DFT results

At the r2SCAN+rVV10 level, H_i near the a-HfO2/1L-WSe2 interface (depth of 5.6 Å in amorphous HfO2 from interface 2, 1 O neighbor(s) in charge state +1, 3 Hf neighbor(s) in charge state -1) (remark: one site in one model; one charge is only metastable; the same calculation in HSE06 missed its lab check) shows a transition level above valence band of monolayer WSe2 (+1/0) of 3.03 eV and a transition level above valence band of monolayer WSe2 (0/-1) of -0.40 eV.

According to r2SCAN+rVV10, an O vacancy near the interface between amorphous Al2O3 and monolayer WSe2, Al2O3 on top (layer: amorphous Al2O3, distance from interface 1: 2.1 Å, bonded atoms: 3 Al) (remark: one site in one model; a metastable level in HSE06; the same calculation in HSE06 missed its lab check) has a transition level above valence band of monolayer WSe2 (+1/0) of 1.08 eV.